First-principles data

r2SCAN gives trigonal Sc₃AgZn₈ (space group P3m1, no. 156) a Sc 3d partial density of states at the Fermi level per eV per Sc atom of 1.35, an Ag 4d partial density of states at the Fermi level per eV per Ag atom of 0.062 and a Zn 3d partial density of states at the Fermi level per eV per Zn atom of 0.014.
r2SCAN predicts that HfIrAl (space group Pnma) has an Al quadrupolar coupling magnitude of 5.36 MHz and a highest Al NQR frequency of 1.53 MHz.